Simulation summary

## junction of two C40-phase TaSi2(0001) electrodes separated by a layer of Cl with an areal density of 6.7 atoms nm⁻², written bottom/top, parallel close-packed rows
r2SCAN results
remark: an idealized interface
mean Bader charge of the interlayer's Cl atoms: -0.65 e
minimum Cl–Si separation: 2.79 Å
minimum Cl–Ta separation: 2.41 Å